Within DFT-r2SCAN, Ag2CdSiSe2S2 [Fmm2] is found to have a hole mass along the a-axis of 0.41 m0, a b-axis hole effective mass of 1.3 m0 and a hole effective mass along c of 12 m0.
Within r2SCAN+U, orthorhombic Ra2YV3O8 [Cmmm, #65] is found to have a hole mass along the a-axis of 1.9 m0, a b-axis hole effective mass of 3.1 m0 and a hole effective mass along c of 9.4 m0.
Within DFT-r2SCAN, Cs2TeF6 [P63mc] is found to have a mh (∥ ab) of 11 m0 and a hole effective mass along c of 12 m0.
SrCaCdF6 [P-31c] was studied in DFT-r2SCAN, where its mh (∥ ab) equals 20 m0 and its hole effective mass along c equals 14 m0.
orthorhombic ordered ZrSe0.5S1.5 [Pmn2_1, #31] was studied in r2SCAN+rVV10, where its hole effective mass along c equals 0.50 m0, its hole mass along the a-axis equals 0.69 m0 and its b-axis hole effective mass equals 1.3 m0.
orthorhombic NaGd2CuS4 [Cmcm, #63] was studied in DFT-r2SCAN, where its hole mass along the a-axis equals 0.44 m0, its hole effective mass along c equals 1.9 m0 and its b-axis hole effective mass equals 20 m0.
Within DFT-r2SCAN, rhombohedral SrNb2O3(PO4)2 [R-3m, #166] is found to have a mh (∥ ab) of 3.0 m0 and a hole effective mass along c of 2.6 m0.
hexagonal Cs2I3O8(IO3) [P6_3, #173] was studied in DFT-r2SCAN, where its mh (∥ ab) equals 10 m0 and its hole effective mass along c equals 3.5 m0.
Within r2SCAN+rVV10, triclinic KHg2SnBr8 [P-1, #2] is found to have a hole mass 17° off [1−1−1] of 5.6 m0, a hole mass 20° off [101] of 9.2 m0 and a hole mass 15° off [110] of 15 m0.
Within DFT-r2SCAN, rhombohedral AlNpO3 [R-3c, #167] is found to have a mh (∥ ab) of 7.8 m0.
Within r2SCAN+rVV10, orthorhombic Rb2LiCl3 [Cmcm, #63] is found to have a hole effective mass along c of 0.74 m0 and a hole mass along the a-axis of 44 m0.
Within r2SCAN+U, monoclinic LiNi2P3O10 [P2_1/m, #11] is found to have a hole effective mass at 2 degrees from the crystallographic a direction of 2.3 m0, a b-axis hole effective mass of 4.2 m0 and an effective mass of holes at 2° to the ab-plane normal of 35 m0.
SrMgSbBr [R-3m] was studied in r2SCAN+rVV10, where its mh (∥ ab) equals 0.68 m0 and its hole effective mass along c equals 44 m0.
Within r2SCAN+rVV10, rhombohedral RbK2Cu3Sb2 [R-3m, #166] is found to have a mh (∥ ab) of 1.3 m0 and a hole effective mass along c of 0.49 m0.
trigonal ZnB2C8N8 [P-3m1, #164] was studied in r2SCAN+rVV10, where its mh (∥ ab) equals 4.7 m0 and its hole effective mass along c equals 23 m0.
Within r2SCAN+rVV10, monoclinic LiPaBr4 [C2/m, #12] is found to have a b-axis hole effective mass of 1.4 m0.
orthorhombic BaSrYNbO6 [P222, #16] was studied in DFT-r2SCAN, where its b-axis hole effective mass equals 2.4 m0, its hole mass along the a-axis equals 2.5 m0 and its hole effective mass along c equals 5.0 m0.
Within DFT-r2SCAN, triclinic K4ZnO3 [P-1, #2] is found to have a hole effective mass at 2 degrees from the crystallographic a direction of 6.6 m0 and an effective mass of holes at 15° to the c-axis of 42 m0.
Within DFT-r2SCAN, orthorhombic ordered AgBiSe0.5S1.5 [Imm2, #44] is found to have a hole mass along the a-axis of 0.36 m0, a b-axis hole effective mass of 0.46 m0 and a hole effective mass along c of 3.4 m0.
Within r2SCAN+rVV10, K2BaPbBi2 [Pmc21] is found to have a hole mass along the a-axis of 0.28 m0, a hole effective mass along c of 0.51 m0 and a b-axis hole effective mass of 0.89 m0.
Within r2SCAN+rVV10, C4H7I2NS2 [Cc] is found to have a hole effective mass at 3 degrees from the crystallographic a direction of 5.6 m0, a b-axis hole effective mass of 6.0 m0 and an effective mass of holes at 3° to the ab-plane normal of 23 m0.
Within DFT-r2SCAN, post-perovskite Al2O3 is found to have a hole effective mass along c of 0.48 m0, a b-axis hole effective mass of 3.6 m0 and a hole mass along the a-axis of 5.9 m0.
Within DFT-r2SCAN, monoclinic ScSbO4 [C2/c, #15] is found to have an effective mass of holes at 16° to the c-axis of 2.5 m0, a b-axis hole effective mass of 5.1 m0 and a hole effective mass at 16° from the normal to the bc plane of 5.8 m0.
Within r2SCAN+U, rhombohedral Na2CaVCl6 [R3, #146] is found to have a mh (∥ ab) of 18 m0 and a hole effective mass along c of 12 m0.
Within DFT-r2SCAN, triclinic CaPuO2(SeO3)2 [P-1, #2] is found to have a hole effective mass at 5° from the normal to the bc plane of 5.1 m0, an effective mass of holes at 5° to the c-axis of 6.3 m0 and a hole effective mass mh* at 15° from [010] of 14 m0.
Within DFT-r2SCAN, rhombohedral LiCa3RuO6 [R-3c, #167] is found to have a mh (∥ ab) of 4.8 m0 and a hole effective mass along c of 8.7 m0.
Within DFT-r2SCAN, monoclinic Rb2NaAlO3 [C2/m, #12] is found to have a hole mass 18° off [101] of 4.6 m0, a hole mass 18° off [10−1] of 20 m0 and a b-axis hole effective mass of 24 m0.
orthorhombic Ca3PbS4 [Pmmm, #47] was studied in DFT-r2SCAN, where its b-axis hole effective mass equals 0.19 m0, its hole effective mass along c equals 0.68 m0 and its hole mass along the a-axis equals 1.1 m0.
Within r2SCAN+rVV10, BaCaAs2 [P-6m2] is found to have a mh (∥ ab) of 0.82 m0 and a hole effective mass along c of 0.63 m0.
monoclinic Li2Mg2TeO6 [C2/m, #12] was studied in DFT-r2SCAN, where its hole mass 6° off [101] equals 1.4 m0, its b-axis hole effective mass equals 3.3 m0 and its hole mass 8° off [10−1] equals 9.4 m0.
CuAu-ordered CuInTe2 was studied in r2SCAN+rVV10, where its mh (∥ ab) equals 0.55 m0 and its hole effective mass along c equals 0.55 m0. Measurements on CuInTe2 (I-42d) find a hole mass of 0.85 m_e (in the basal plane, from free carrier effects, infrared reflectivity) and a hole mass of 0.66 m_e (along c, from free carrier effects, infrared reflectivity).
Within DFT-r2SCAN, Li3Mg2ReO6 [C2/m] is found to have a hole effective mass at 20 degrees from the crystallographic a direction of 11 m0, a b-axis hole effective mass of 18 m0 and an effective mass of holes at 20° to the ab-plane normal of 25 m0.